KCuC2 (P4/mmm); PBEsol; calculated minimum direct energy gap 1.811 eV